Simulation summary

## TiCrNaS₄ (Cm, #8), at 2.5 GPa
hybrid DFT (HSE06) results
largest spin moment on one atom: 2.894 μB

## SnNiF₆ (R-3, #148), [0001] axis strained by -3%, remaining dimensions unchanged
vdW-DF-C09 results
remark: doubtful: it relaxed to a cell whose proportions differ from the given one's by over 8%
largest spin moment on one atom: 1.657 μB
energy relative to the unstrained cell: 3.832 meV/atom
uniaxial stress, positive in tension: -3.558 GPa

## Mn₂La₂O₃Te₂ (I4/mmm, #139), -1.6% biaxial strain parallel to (100)
DFT (PBEsol) results
remark: doubtful: the result may have an error that comes from the set-up or the analysis
largest spin moment on one atom: 3.707 μB

## Mn₅SSe₃Te (R3m, #160)
DFT (r2SCAN) results
remark: not the ground state
largest spin moment on one atom: 4.564 μB